Calculated properties

[r²SCAN] Ti substituting for Ir at the Σ5 (310)[001] symmetric tilt grain boundary in IrAl with the CsCl structure, one solute atom per 0.85 nm² (remark: not checked against measurements): E_seg,min (from a substitutional site in bulk IrAl, negative if bound) = -1.32 eV